Calculated properties

* Si₃N₄ on polar Al₀.₂₅Ga₀.₇₅N surfaces, Si atom (bonded to 3 N at 1.76 to 1.86 Å and 1 Si at 2.48 Å; 1.8 Å from the defect's centre; 4.7 Å into the amorphous Si3N4 from the interface at the metal face (0001) of Al0.25Ga0.75N) at an N vacancy (charge -1; 5.3 Å into the amorphous Si3N4 from the interface at the N face (000-1) of Al0.25Ga0.75N) in a stack: HSE06 (remark: one small model of the interface) ground-state intrinsic atomic orbital (IAO) charge on the silicon atom 0.86 e
* ordered Hf₀.₅Zr₀.₅O₂ (space group Pc, no. 7), defect pair of a lanthanum substitutional on zirconium and a vacancy on the oxygen sublattice, polar orthorhombic phase, Hf and Zr in alternate (001) planes, charge 0, spin 1/2, on the O site with 1 Hf and 2 Zr at a mean 2.11 Å, about C1 symmetry: HSE06 total spin population on the Hf atoms 0.28 electrons, total spin population on the La atoms 0.20 electrons, total spin population on the O atoms 0.32 electrons, total spin population on the Zr atoms 0.20 electrons
* amorphous indium-gallium oxide (3:1 In:Ga), O atom (neighbours Ga at 1.98 Å (which has 5 O), Ga at 2.03 Å (5 O), In at 2.22 Å (6 O), In at 2.24 Å (6 O)), defect-free, quenched sample 7: r2SCAN ΔSCF (remark: not checked against measurements; a learned potential made the glass) O 1s chemical shift in binding energy, referenced to the average of all O sites in the defect-free film 0.17 eV
* gaseous BMe(OiPr), name: isopropoxo(methyl)boron: binary-encounter-Bethe (BEB) theory on G0W0 levels//ωB97X-D3(BJ) (remark: not checked against measurements) electron collisional ionisation rate coefficient in a Maxwellian plasma with kT_e = 2 eV 4.8e-16 m³/s, electron collisional ionisation rate coefficient in a Maxwellian plasma with kT_e = 3 eV 3.2e-15 m³/s, electron collisional ionisation rate coefficient in a Maxwellian plasma with kT_e = 5 eV 2e-14 m³/s, electron collisional ionisation rate coefficient in a Maxwellian plasma with kT_e = 10 eV 1e-13 m³/s
* GaN, defect pair of a boron substitutional on gallium and the fluorine interstitial, charge -1, C3v symmetry, local vibrational mode: the 3rd highest of 7, mostly of atoms other than the defect's F and B, 2-fold degenerate: PBEsol at r2SCAN's lattice harmonic frequency ω 768 1/cm
* Cu2Al3 (space group P-3m1), free-standing 0.43 nm diameter [0001] nanowire, 5 atoms per repeat, as Al3Cu2: r2SCAN (remark: not checked against measurements) energy per atom relative to the bulk crystal at 0 K 1.298 eV per atom, excess energy normalized by the nominal surface area at 0 K 1.54 J m⁻²
* 4H-SiC (space group P63mc), vacancy of C next to interstitial H, on the quasi-cubic site of C, net spin 1 μB at charge 0 and 0 μB at charge -1: r2SCAN (remark: such values missed their lab check) full width at half maximum of the emission band at 0 K for hole capture at charge -1 0.40 eV
* bare Ta(110) surface, N atom (in C6H18N3Si; bonded to 2 C and Si) of reacted SiH(NMe2)3 (split into C6H18N3Si (on Ta) and H (on Ta)), coverage 0.81 per nm²: r2SCAN ΔSCF on r2SCAN+rVV10 geometries (remark: not checked against measurements; other products may be lower) chemical shift ΔEb of the N 1s core level, vacuum-referenced by adding the adsorbate-free surface's work function, relative to N bound to 2 C and Si in an isolated HSi(NMe2)3 molecule -0.35 eV, initial-state part of the N 1s shift (relative to N bonded to 2 C and Si in gaseous SiH(NMe2)3, after adding the adsorbate-free surface's work function) 1.54 eV, final-state (screening) part of the N 1s shift (relative to N bonded to 2 C and Si in gaseous SiH(NMe2)3, after adding the adsorbate-free surface's work function) -1.89 eV
* Pca2₁ ZrO₂ with 6.25% Ga on cation sites, compensated by vacancies on 1.56% of O sites, clamped to the polar phase's (001) plane at +1% biaxial strain, in its own lowest orientation, one quasi-random Zr30Ga2O63 cell: r2SCAN+rVV10 (remark: not checked against measurements) short lattice constant of the pseudocubic cell 5.026 Å, intermediate pseudocubic lattice parameter 5.101 Å, maximum pseudocubic lattice parameter 5.314 Å
* amorphous phase of InGaZnO₄ (270 K/ps quench), Zn atom (bonded to 4 O; 2.76 Å from the defect) at interstitial H (charge -1; as a hydroxyl; nearest metals In at 2.4 Å, In at 2.6 Å, Zn at 2.6 Å, Zn at 2.8 Å and Ga at 2.9 Å): LAK on r2SCAN geometries (remark: such values missed their lab check; a learned potential made the glass; it may ionize in a larger cell; metals trap two of the electrons, and in HSE06 such forms are almost never as stable as charge +1; includes a lasting rearrangement of the glass) C_Q(⁶⁷Zn) -28.2 MHz
* the gas-phase protolysis SiH(CH3)3 + CH3SH → SiH(CH3)2(SCH3) + CH4: transition-state theory with Eckart tunneling on r2SCAN-D4//ωB97X-D3(BJ) (remark: the same calculation in ωB97M-V missed its lab check on rates) common logarithm of the high-pressure limiting rate coefficient in cm³ molecule⁻¹ s⁻¹ at 100 °C -41.6, common logarithm of the high-pressure limiting rate coefficient in cm³ molecule⁻¹ s⁻¹ at 200 °C -35.9, common logarithm of the high-pressure limiting rate coefficient in cm³ molecule⁻¹ s⁻¹ at 300 °C -32.1, common logarithm of the high-pressure limiting rate coefficient in cm³ molecule⁻¹ s⁻¹ at 400 °C -29.4
* interstitial H in amorphous In-Ga-Sn oxide (In:Ga:Sn = 4:1:1), 155-atom sample no. 6: DD-PBE0 + transition-state theory with r2SCAN prefactors (remark: a learned potential made the glass; the activation energy is too high, to judge by measurements on In-Ga-Zn oxides) log10 diffusion coefficient (cm²/s) of the defect with charge +1 at T = 100 °C -21.6, log10 diffusion coefficient (cm²/s) of the defect with charge +1 at T = 200 °C -17.2, log10 diffusion coefficient (cm²/s) of the defect with charge +1 at T = 300 °C -14.3, log10 diffusion coefficient (cm²/s) of the defect with charge +1 at T = 400 °C -12.3
* heavily carbon-doped BAs (F-43m, 1.1×10²¹ dopant atoms/cm³ on 3.12% of the arsenic sites), periodic array of neutral dopants, at the undoped r2SCAN lattice, no spin-orbit coupling: LAK on r2SCAN geometries (remark: the same calculation in HSE06 missed its lab check) Drude effective mass for an equal density of holes in the rigid bands of the undoped host 0.357 m₀, unscreened free-carrier plasma energy from rigid emptying of the undoped host's valence bands to the same hole concentration 2.10 eV
* amorphous InGaZnO_x (In/Ga/Zn molar ratio 1/4/1), O atom (bonded to 1 In, 2 Ga and 1 Zn; 3.81 Å from the defect) at interstitial H (charge +1; as a hydroxyl; nearest metals Ga at 2.5 Å, Ga at 2.6 Å, Ga at 2.6 Å, Ga at 3.1 Å and Ga at 3.2 Å): LAK on r2SCAN geometries (remark: such values missed their lab check; a learned potential made the glass) nuclear quadrupole coupling constant C_Q of ¹⁷O 2.27 MHz
* β-Si3N4(0001) with 6.0 NH2 and 6.0 NH per nm², band of the symmetric N-H stretch of weakly hydrogen-bonded NH2 bonded to Si (2 modes per cell) at the reacting site after the step N-H* + SiPh(OMe)3 → N-SiPh(OMe)2* + MeOH, 1.5 nm² cell: r2SCAN+rVV10 (remark: such values missed their lab check in r2SCAN+rVV10; the product may have lower forms; rough for a hydrogen-bonded group) anharmonic frequency (Morse estimate) 3316 1/cm
* homogeneous gas-phase protolytic reaction between W(CH₃)₅F and HF producing W(CH₃)₄F₂ and CH₄: transition-state theory with Eckart tunneling on PW6B95-D3(BJ)//ωB97X-D3(BJ) (remark: the same calculation in ωB97M-V missed its lab check on rates) common logarithm of the high-pressure limiting rate coefficient in cm³ molecule⁻¹ s⁻¹ at 100 °C -16.8, common logarithm of the high-pressure limiting rate coefficient in cm³ molecule⁻¹ s⁻¹ at 200 °C -16.3, common logarithm of the high-pressure limiting rate coefficient in cm³ molecule⁻¹ s⁻¹ at 300 °C -15.9, common logarithm of the high-pressure limiting rate coefficient in cm³ molecule⁻¹ s⁻¹ at 400 °C -15.6
* c-In₂O₃, defect pair of a gallium substitutional on indium and a molybdenum substitutional on indium, in its lowest form at each charge: HSE06 (remark: an unsure charge correction; not checked against measurements) relaxation volume in charge state +3 with the Fermi level at the valence band maximum -5.8 Å^3, V_rel (q = +3, EF = CBM) 12.1 Å^3
* amorphous gallium-zinc oxide (2:1 Ga:Zn), O atom (bonded to 1 Ga and 3 Zn; 3.27 Å from the defect) at interstitial H (charge +1; as a hydroxyl; nearest metals Ga at 2.4 Å, Zn at 2.4 Å, Ga at 2.6 Å, Ga at 3.1 Å and Ga at 3.3 Å): HSE06 on r2SCAN geometries (remark: such values missed their lab check; a learned potential made the glass) nuclear quadrupole coupling constant C_Q of ¹⁷O -3.63 MHz
* gas-phase addition Mo((CH3)3CN)2(N(CH3)2)2 + SiH4 → MoH(SiH3NC(CH3)3)((CH3)3CN)(N(CH3)2)2: transition-state theory with Eckart tunneling on PBE0-D3(BJ)//ωB97X-D3(BJ) (remark: not checked against measurements; part of the path wasn't followed, so the barrier may be higher; may be far slower at low pressure) common logarithm of the high-pressure limiting rate coefficient in cm³ molecule⁻¹ s⁻¹ at 100 °C -25.3, common logarithm of the high-pressure limiting rate coefficient in cm³ molecule⁻¹ s⁻¹ at 200 °C -23.2, common logarithm of the high-pressure limiting rate coefficient in cm³ molecule⁻¹ s⁻¹ at 300 °C -21.7, common logarithm of the high-pressure limiting rate coefficient in cm³ molecule⁻¹ s⁻¹ at 400 °C -20.7
* amorphous Al₂O₃ on an amorphous InGa₃Zn₂O₈ substrate, model's 10 O atoms bonded to four Al in the amorphous Al2O3 in a stack: PBEsol on HSE06 geometries (remark: atoms' shifts narrowly missed their lab check; one small model of the interface) mean initial-state O 1s binding energy shift relative to the average in the amorphous Al₂O₃ interior 0.47 eV, minimum initial-state O 1s core-level shift relative to the mean line inside the amorphous Al₂O₃ -0.09 eV, maximum O 1s binding-energy shift in the initial-state approximation, referenced to the mean in the amorphous Al₂O₃ interior 1.19 eV
* reactant-side complex (gas-phase protolysis, TaBr₅ + CH₃SH → Ta(CH₃S)Br₄ + HBr), singlet: ωB97X-D3(BJ) distance between the H and Br atoms that become bonded in the reaction 2.96 Å, bond order (Mayer) of the H–Br bond formed on going from reactants to products 0.00
* adsorbed atomic N layer on the Rh(100) face, 5.2 N atoms/nm²: rev-vdW-DF2 (remark: this method missed its lab check on pure metals) average adsorption energy per N atom relative to NH₃(g) − 3/2 H₂(g), negative if exothermic 0.30 eV
* amorphous In-Ga oxide (In:Ga = 1:2), O atom (bonded to 3 In; 2.79 Å from the defect) at interstitial H (charge +1; as a hydroxyl; nearest metals In at 2.5 Å, In at 2.5 Å, In at 2.7 Å, Ga at 2.7 Å and Ga at 2.7 Å): HSE06 on r2SCAN geometries (remark: such values missed their lab check; a learned potential made the glass) nuclear quadrupole coupling constant C_Q of ¹⁷O 5.52 MHz
* Cd-site-doped CdTe (F-43m) with 9.0×10²⁰ In atoms per cm³ (6.25% of that sublattice), periodic array of neutral dopants, at the undoped r2SCAN+rVV10 lattice, no spin-orbit coupling: LAK on r2SCAN geometries (remark: not checked against measurements; its carriers are neither clearly free nor bound) mean energy of the majority-spin In s level in the conduction band (above the valence band edge) 1.64 eV, bottom of the majority-spin In s level in the conduction band (above the valence band edge) 1.48 eV, top of the majority-spin In s level in the conduction band (above the valence band edge) 1.70 eV, filling of the majority-spin In s level in the conduction band 96 %, share on In of the majority-spin In s level in the conduction band 31 %
* wurtzite AlN (space group P63mc), C on N's site next to Ti on Al's site, charge -1, spin 1/2, about Cs symmetry: PBEsol on HSE06 geometries total spin population on the Al atoms 0.13 electrons, total spin population on the C atoms -0.02 electrons, total spin population on the N atoms 0.14 electrons, total spin population on the Ti atoms 0.74 electrons
* HfO₂:(Ba,Mo) in the polar Pca2₁ phase, on 6.25% and 6.25% of cation sites respectively, stress-free, one quasi-random Hf28Ba2Mo2O64 cell, lowest unconstrained path found for polarization reversal in 32 formula units: r2SCAN+rVV10 (remark: the saddle is unconfirmed) saddle-point volume per cation site 34.52 Å^3, computed bandgap energy (at the transition state) 2.2 eV
* amorphous indium-zinc oxide (1:2 In:Zn), O atom (bonded to 2 In and 2 Zn; 3.10 Å from the defect) at an O vacancy (charge 0; the missing O was bonded to 2 In and 2 Zn; nearest metals In at 1.7 Å, Zn at 2.1 Å, Zn at 2.4 Å, In at 2.6 Å and Zn at 3.2 Å): r2SCAN (remark: not checked against measurements; a learned potential made the glass; it may ionize in a larger cell; with the core hole its sign may differ) initial-state O 1s core-level shift (CLS) from the mean O binding energy in the defect-free film -0.18 eV, initial-state O 1s core-level shift (CLS) from the same atom's binding energy in the pristine structure -0.16 eV
* B diffusion along the Σ11 (332)[1-10] symmetric tilt grain boundary in bcc W: r2SCAN (remark: this method missed its lab check) B interstitial migration barrier along [11̄0] 2.51 eV, B interstitial migration barrier along [113̄] 1.05 eV
* alpha-Al2O3 (space group R-3c), F on O's site next to interstitial H, net spin 0 μB at charge +2 and 1 μB at charge +1, in a metastable form at charge +2: HSE06 (remark: one charge is never the lowest (negative U); the pair isn't bound at some charges; one vibration describes it poorly; from an extrapolated curve; such barriers missed their lab check, and real ones can be far lower) classical activation energy for electron capture at charge +2, from the CC diagram 0.39 eV, nonradiative electron capture barrier in the Marcus approximation, charge state +2 before capture 0.24 eV
* short-circuited capacitor of tetragonal P4mm KNbO₃(001) with Ru-terminated RuAl(001) electrodes, 16 cation planes thick, ending in NbO2 below and KO above, CsCl-type RuAl strained to fit the film, abrupt single-domain model, polarized toward the top interface: LDA on r2SCAN+rVV10 geometries (remark: not checked against measurements; the electrode is strained by up to 5.8%; sensitive to the k-mesh; carriers spilled into the film in r2SCAN+rVV10, so barriers and fields reflect a pinned band edge, not the interface) out-of-plane E-field in the film (negative if depolarizing) -2.0 MV/cm
* short-circuited Mo(110)/Hf₀.₅Zr₀.₅O₂(001)/Mo(110) capacitor with a polar Pca2_1 film, 8 cation planes thick, ordered alloy, bcc Mo strained to fit the film, abrupt single-domain model, polarization counted from cubic fluorite, with Ti in place of the metal of the electrode's first plane at its top interface, polarized away from the top interface, at the interface that the polarization points away from: r2SCAN+rVV10 (remark: not checked against measurements) areal density of Hf(film)–Ti(electrode) contacts 11.4 per nm², length of the shortest contact between hafnium in the film and titanium in the electrode 3.01 Å, average length of interfacial contacts between Hf atoms of the film and Ti atoms of the electrode 3.29 Å
* zinc-blende GaP (space group F-43m), Re on Ga's site, net spin 1 μB at charge +1 and 0 μB at charge 0: HISS (remark: this method missed its lab check) (+/0) donor level above the valence band 0.53 eV, (+/0) donor level below the conduction band 2.01 eV